Computed values

α-cristobalite SiO2(101) surface with 4.9 OCH3 groups per nm², surface O atom (bonded to C and Si, and to Al of the adsorbate; 0.9 Å below the adsorbate-free surface's top heavy atom) beside reacted AlCl3 (split into AlCl2 (on O) and CH3Cl (with CH3 from the slab, with no bond to the surface)), adsorbed at a surface density of 0.61 × 10¹⁴ per cm² by r2SCAN ΔSCF on r2SCAN+rVV10 geometries (remark: its lab check passed, but had no case like this; other products may be lower) -> core-level O 1s binding energy (from the vacuum level of the adsorbate-free surface, calibrated to one measured line) 538.85 eV, core-level O 1s binding-energy shift (relative to the substrate's own line) 1.99 eV, initial-state part of the O 1s shift (relative to the substrate's own line) 2.04 eV, final-state (screening) part of the O 1s shift (relative to the substrate's own line) -0.05 eV
initially bare amorphous HfO2, after adsorbing 15.1 HF per nm², reaction HF(g) → HF(surface, split or whole), 1.20 nm² cell by RPBE//r2SCAN+rVV10 (remark: not checked against measurements; a rebuilt layer, which a real surface needn't reach; one patch of a glass that a learned potential made) -> mean reaction energy (from 10.0 per nm² up to this coverage) -0.51 eV
C in Fd-3m, (v_C + B_C) complex, μ_tot(q = +1) = 0 μB, μ_tot(q = 0) = 1 μB by DD-r2SCAN (remark: such values missed their lab check) -> relaxation energy (charge +1, from the geometry of charge 0) 0.11 eV, Huang Rhys factor (charge +1, from the geometry of charge 0) 1.2, effective phonon energy (charge +1, along the +1/0 configuration coordinate) 91 meV, relaxation energy (charge 0, from the geometry of charge +1) 0.11 eV, Huang Rhys factor (charge 0, from the geometry of charge +1) 1.2, effective phonon energy (charge 0, along the +1/0 configuration coordinate) 93 meV
amorphous In-Zn oxide (In:Zn = 1:5), Zn atom (bonded to 3 O and 1 H; to 4 O without the defect; 1.68 Å from the defect) at interstitial H (charge -1; as H on metal; nearest metals Zn at 1.7 Å, Zn at 1.7 Å, Zn at 2.6 Å, In at 2.6 Å and In at 3.3 Å) by HSE06 on r2SCAN geometries (remark: such values missed their lab check; a learned potential made the glass; usually not the lowest form at this charge) -> quadrupole coupling C_Q of ⁶⁷Zn 10.2 MHz
Nb in Im-3m, antimony diffusion by exchange with a vacancy, on the Nb sublattice, in a pair with one Nb vacancy by RPBE on r2SCAN geometries (remark: the same calculation in r2SCAN missed its lab check on differences between solutes) -> activation energy of diffusion with equilibrium vacancies 2.97 eV, activation energy of diffusion at a fixed vacancy concentration 0.36 eV
a-In-Zn-O (cation ratio In:Zn = 1:2), In atom (bonded to 6 O; 3.84 Å from the defect) at interstitial H (charge -1; as H on metal; nearest metals Zn at 1.6 Å, In at 2.2 Å, Zn at 2.4 Å, Zn at 3.1 Å and In at 3.3 Å) by r2SCAN (remark: such values missed their lab check, which had only other elements; a learned potential made the glass; usually not the lowest form at this charge) -> quadrupole coupling C_Q of ¹¹⁵In 101 MHz, field-gradient asymmetry η 0.70
Si–C cleavage reaction of SiF3-C(SiH3)3 (a cluster modeling SiC or SiCO) with HF in water, associative pathway, 3 additional explicit waters, etchant concentration 1 mol/L by r2SCAN-D4/SMD//B3LYP-D4 (remark: this method missed its lab check; the change with temperature is unreliable) -> log10 of the Eyring rate per bond in s⁻¹ (80 °C, 1 mol/L of etchant) -6.1
SiO2/Si(001) (model 2), Si dangling bond (backed by three Si, a model of the Pb1 centre) with added F near the interface, d_int = 1.1 Å (in Si, from interface #2) by r2SCAN (remark: one site in one model; the site was built around H, so may be tight; a lower structure may be missing; not checked against measurements) -> binding energy (positive if bound) relative to interstitial F 7.2 Å into the Si (Fermi level at the VBM of Si) 2.51 eV, binding energy (positive if bound) relative to interstitial F 7.2 Å into the Si (Fermi level at mid-gap of Si) 2.89 eV, binding energy (positive if bound) relative to interstitial F 7.2 Å into the Si (Fermi level at the CBM of Si) 2.78 eV
Si-rich a-SiN:H with 13 at.% H (Si52N56H16 model), reaction Si-H + HCl → Si-Cl + H2 of one molecule with one Si-H bond, representative 1.49 Å bond, attacked Si with 1 H, 1 N and 2 Si neighbours, leaving H with 1 Si neighbours by transition-state theory on r2SCAN+rVV10 (remark: not checked against measurements; the glass is a bond-switching model; no tunnelling or back reaction) -> log10 of the prefactor in s⁻¹ (including the zero-point term, 25 °C) 12.9, log10 of the rate constant in s⁻¹ (once the molecule is beside the bond, 400 °C) 1.8, log10 of the rate per bond in s⁻¹ (in equilibrium with the gas at 1 bar, 400 °C) -4.9, log10 of the prefactor in s⁻¹ (including the zero-point term, 400 °C) 12.8, log10 of the rate constant in s⁻¹ (once the molecule is beside the bond, 900 °C) 6.5, log10 of the rate per bond in s⁻¹ (in equilibrium with the gas at 1 bar, 900 °C) -0.3
Cu at the Σ5 (001) twist grain boundary in fcc Al, one solute atom per 0.80 nm² by r2SCAN (remark: not checked against measurements) -> free-surface segregation energy from a substitutional site in bulk Al (negative if bound) (solute left where the cleavage finds it) 0.06 eV
gas-phase dissociative ionization e⁻ + NbF4(NEtMe) → NbF3(NEtMe) + F⁺ + 2 e⁻ by ωB97M-V//ωB97X-D3(BJ) (remark: not checked against measurements) -> thermochemical threshold energy at 0 K 22.64 eV
(allyl)(cyclopentadienyl)palladium adsorbed on bare Cu(111), coverage 1.14 per nm², intact by r2SCAN+rVV10 (remark: this method missed its lab check; partly dissociated, with a bond stretched by over 18%) -> adsorption energy (negative if bound) -1.96 eV